Calculated properties

At the hybrid DFT (HSE06) level, potassium nickel trichloride (KNiCl3) [P63cm, no. 185] shows a sizes of the largest moments within atomic spheres (Ni) of 1.68 μB.
According to hybrid DFT (HSE06), RaLaCrTiO6 [F-43m] has a sizes of the largest moments within atomic spheres (Cr) of 2.42 μB.
According to hybrid DFT (HSE06), NiV2Te6 [C2/m] has a sizes of the largest moments within atomic spheres (V) of 1.39 μB and a sizes of the largest moments within atomic spheres (Te) of 0.14 μB.
According to hybrid DFT (HSE06), Ni2Ti3V(PO4)6 [P1] has a sizes of the largest moments within atomic spheres (Ni) of 1.78 μB, a sizes of the largest moments within atomic spheres (V) of 1.52 μB and a sizes of the largest moments within atomic spheres (Ti) of 0.69 μB.
According to hybrid DFT (HSE06), CrBa2RbCl8 [P-1, no. 2] has a sizes of the largest moments within atomic spheres (Cr) of 2.75 μB.
According to hybrid DFT (HSE06), CuMgS2O8 [P21/c, no. 14] has a sizes of the largest moments within atomic spheres (Cu) of 0.79 μB.
At the hybrid DFT (HSE06) level, MoBaF5 [C2/c, no. 15] shows a sizes of the largest moments within atomic spheres (Mo) of 1.71 μB.
According to hybrid DFT (HSE06), CuSrBaO3 [Imm2, no. 44] has a sizes of the largest moments within atomic spheres (Cu) of 0.62 μB.
According to hybrid DFT (HSE06), KRuS2O8 [C2/m, no. 12] has a sizes of the largest moments within atomic spheres (Ru) of 0.65 μB.
According to hybrid DFT (HSE06), Mn2CsO4 [Pmmn, no. 59] has a sizes of the largest moments within atomic spheres (Mn) of 3.33 μB.
According to hybrid DFT (HSE06), BaCoV2O8 [P-3] has a sizes of the largest moments within atomic spheres (Co) of 0.96 μB.
According to hybrid DFT (HSE06), BiCoPa2O8 [I-4] has a sizes of the largest moments within atomic spheres (Co) of 3.02 μB and a sizes of the largest moments within atomic spheres (O) of 0.15 μB.
According to hybrid DFT (HSE06), CuAs2O6 [P42/mnm, no. 136] has a sizes of the largest moments within atomic spheres (Cu) of 0.79 μB.
At the hybrid DFT (HSE06) level, MoSrSiO5 [C2/c, no. 15] shows a sizes of the largest moments within atomic spheres (Mo) of 1.03 μB.
According to hybrid DFT (HSE06), CrSe3O8H [Pnma, no. 62] has a sizes of the largest moments within atomic spheres (Cr) of 2.45 μB.
According to hybrid DFT (HSE06), PdK2F8 [C2/m, no. 12] has a sizes of the largest moments within atomic spheres (F) of 0.48 μB and a sizes of the largest moments within atomic spheres (Pd) of 0.43 μB.